Calculated properties

r2SCAN+rVV10 predicts that the reaction OH* + BuSH → SBu* + H2O (BuSH = butanethiol) on hexagonal La₂O₃(0001) surface with a hydroxyl density of 10.0 OH/nm² (A = 1.20 nm² per cell) (remark: the slab has a lower form; the surface has many forms, and lower ones may exist) has a bond distance of the new La-S bond in the final state of 3.50 Å.